amorphous InGaZnO4 of low density (5.24 g/cm³), In atom (neighbours O at 2.09, 2.12, 2.20, 2.22 and 2.44 Å; nearest metal In at 3.17 Å; 4.61 Å from the defect) at an O vacancy holding one H (charge 0; as H on metal; the missing O was bonded to 2 Ga and 1 Zn; nearest metals Zn at 1.8 Å, Ga at 2.0 Å, Ga at 2.8 Å, Ga at 3.7 Å and Ga at 4.0 Å)
functional: LAK on r2SCAN geometries
remark: a learned potential made the glass; this form is never the stable one in HSE06
N$_s$↑ − N$_s$↓ in the atom's PAW sphere: 0.001 electrons
α minus β p-electron population in the atom's PAW sphere: 0.000 electrons
d-projected spin population within the atomic PAW sphere: 0.000 electrons